According to r²SCAN+rVV10, the point defect Cd(Ag) (next to 12 Ag) in Ag₃Cu₂ (P4/mmm) (on 1 of 24 sublattice sites) has a density of states within about 0.4 eV of the Fermi level of 0.268 states/eV per atom.
At the r²SCAN+SOC level, the point defect Si(Al) in TiRuRhAl (F-43m) (on 1 of 8 sublattice sites) shows a substitution energy of 0.52 eV.
According to DFT (PBEsol), the point defect In(Au) (site 2 of 3) in BaAu₁₂ (C2/m) (on 1 of 24 sublattice sites) has a substitution energy of -0.53 eV.
According to DFT (PBEsol), a sheet of CdAt2 has an ionization potential of 5.72 eV.
According to DFT-LDA, In4SeS3 (P1) has a mean electron effective mass of 0.27 electron masses.
According to HSE06 hybrid DFT, RuRh₂Ga₃ (P-3m1) has a calculated band gap of 0.00 eV.
According to DFT-LDA, the point defect Si(P) (site 2 of 6) in Ga₂B₂P₃Sb (P1) (on 1 of 12 sublattice sites) (remark: doubtful: it includes the strain energy of another functional's geometry) has a substitution energy of 0.91 eV.
At the optB88-vdW level, Ti₄CN₃ (P2/c) (remark: doubtful: it includes the strain energy of another functional's geometry) shows a formation energy of -1.80 eV per atom.